r2SCAN gives Ge2 Si8 Ta2 W3 [Fmm2, No. 42] (under biaxial strain of +1% in the (001) plane) a distance from Ta to its farthest first-shell neighbor of 2.705 Å and an out-of-plane strain ε⊥ for the (001) orientation of -0.371 %.
PET-OMAD-S (machine-learned potential) predicts that In1 Lu1 O7 Si2 [C2, No. 5] has a cell volume per atom of 12 Å^3/atom.
r2SCAN gives Fe1 Mn1 Ti2 [P4/mmm, No. 123] (remark: doubtful) a net magnetic moment μ of 0.2 μ_B/atom.
LDA predicts that Ge3 Sn1 [P-3m1, No. 164] (under biaxial strain of +1.6% in the (0001) plane) has a lowest zone-center optical phonon frequency (negative if imaginary) of 40.57 cm^-1.
PBE gives BaSnO2Te [P4/mmm] (remark: doubtful) a density of states N(E) averaged over approximately EF ± 0.2 eV of 0.258 states/eV per atom.
PBE+U predicts that Ni2CrO5 [Cmcm] has a net magnetic moment μ of 0.5 μ_B/atom.
PET-OMat-S (machine-learned potential) gives Bi2 Ca1 Mg2 [P-3m1, No. 164] (-0.5% axial strain in the [1-100] direction) a lowest zone-center optical phonon frequency (negative if imaginary) of 52.43 cm^-1.
HSE06 gives Ga6N5P [Cm] a calculated electronic band gap of 0.6 eV.